We ran LDA on KYS2 in P-3m1 and found that its formation energy is -2.02 eV per atom. When Al2 As1 Ga1 P2 in P3m1 (+1% uniaxial strain along [11-20]) is calculated with PET-OMAD-S (machine-learned potential), the mean lattice thermal conductivity at 300 K is 35.43 W/(m K), the lattice thermal conductivity across the c axis at 300 K is 39.51 W/(m K), the lattice thermal conductivity along the c axis at 300 K is 27.25 W/(m K) and the mean lattice thermal conductivity at 300 K with a single isotope of each element is 35.88 W/(m K).